Simulation summary

Compound & System & Theory & Remark & Result \\
\hline
amorphous Si3N4 with 4.3 NH2 and 4.3 NH per nm² & etch step (*N)3Si(NH2) + HCl(g) → (*N)2SiCl(NH2) + *NH (HCl breaking the Si-N back bond), at a site where one Si atom starts bonded to N at 1.73, N at 1.73, N at 1.79, N at 1.79 Å, 1.16 nm² cell & r²SCAN+rVV10 & a proton is already shared or passed in the adsorbed state; one patch of a glass that a learned potential made; one site of one small amorphous model; the surface is metastable, as it has a lower form & zero-point correction to the adsorption energy before reaction 0.15 eV \\
clean Ge(111)-2×2 with adatoms & reaction SbCl3(g) → SbCl2* + Cl* (dissociative adsorption; SbCl2 goes to the Ge rest atom and Cl to the Ge adatom) at an adatom and the nearest rest atom (bare Ge and bare Ge), 1.66 nm² cell & r²SCAN+rVV10 & - & zero-point correction to the adsorption energy before reaction 0.00 eV; zero-point correction to the reaction energy (from the separated reactants to the product) 0.03 eV \\